Simulation summary

crystal, space group, system, method, total magnetisation (charge state 0) [Bohr magnetons], total magnetisation (charge state -2) [Bohr magnetons]
2H-WS2, "P6_3/mmc, no. 194", tungsten vacancy complexed with a chlorine substitutional on sulfur (VW–ClS), HSE06, 1, 1